Calculated properties

HISS gives defect complex of an oxygen vacancy and an added sulfur atom near the a-Al2O3/a-InGaZn4O7 heterointerface (z = 0.1 Å into amorphous Al2O3, with z = 0 at interface 1) (remark: one site in one model; a nearby site is lower; a lower state of another sort isn't counted; a lower structure may be missing; the defect moves or rebonds away from this site; its depth differs with its charge; not checked against measurements) an E_bind of S (isolated-atom reference, positive = stable against loss of the atom), EF at the amorphous InGaZn4O7 VBM of 8.10 eV. HISS gives a Si dangling bond (backed by two Si and one Ge, a centre of the Pb family) with added S near the interface of SiO2 on strained Si0.75Ge0.25(001), lattice-matched in-plane to Si (in the Si0.75Ge0.25, 0.9 Å away from interface 1) (remark: one site in one model; the site was built around H, so may be tight; a lower structure may be missing; the passivant also bonds to other atoms; the defect moves or rebonds away from this site; not checked against measurements) an energy released on binding a free S atom, with the defect in charge state +1 both before and after of 3.56 eV and a S binding energy Eb (free-atom reference, EF at the Si0.75Ge0.25 VBM, positive = bound) of 3.41 eV. HSE06 gives defect complex of an oxygen vacancy and an added sulfur atom near the a-Al2O3/a-SiO2 heterointerface (z = 0.6 Å into amorphous Al2O3, with z = 0 at interface 1) (remark: one site in one model; not checked against measurements) an energy released on binding a free S atom, with the defect in charge state +1 both before and after of 3.34 eV, an energy released on binding a free S atom, with the defect in charge state 0 both before and after of 4.12 eV, a binding energy of S relative to a free S atom (positive if bound), Fermi level at midgap of amorphous Al2O3 of 4.12 eV and a binding energy with respect to atomic S (positive = exothermic binding) at EF = EC of amorphous Al2O3 of 4.12 eV. HISS gives a Si dangling bond plus S, back-bonded to two Si and one O, near the interface of a HfO2/SiO2 stack on Si(001) (d = 0.6 Å into Si, interface 1: upper Si(001)/SiO2) (remark: one site in one model; the site was built around H, so may be tight; a lower structure may be missing; not checked against measurements) an energy released on binding a free S atom, with the defect in charge state -1 both before and after of 4.43 eV and a binding energy relative to an isolated S atom with the Fermi level at the Si conduction band minimum (positive = bound) of 4.15 eV.